Holes in Tl2TeCl6 (space group Fm-3m) was studied in r2SCAN with spin–orbit coupling, where its Seebeck coefficient at 300 K (doping 1e+18 per cm³) equals 741 μV/K, its Seebeck coefficient at 300 K (doping 1e+19 per cm³) equals 542 μV/K, its Seebeck coefficient at 300 K (doping 1e+20 per cm³) equals 343 μV/K and its Seebeck coefficient at 300 K (doping 1e+21 per cm³) equals 140 μV/K. In the lab, LiTaO3 (trigonal, R3c) shows a bulk modulus of 126.36 GPa (298 K, adiabatic, Hill average of single-crystal elastic constants). LiTaO3 (space group Pnma) was studied in DFT (r2SCAN), where its bulk modulus equals 54 GPa.